Computed values

We ran DFT-PBEsol on As1 Hf2 Mg2 P3 [Pm] and found that its bulk elastic modulus is 93 GPa.
When Mo4Cu [I4/m] is calculated with DFT-PBEsol, the bulk elastic modulus is 246 GPa.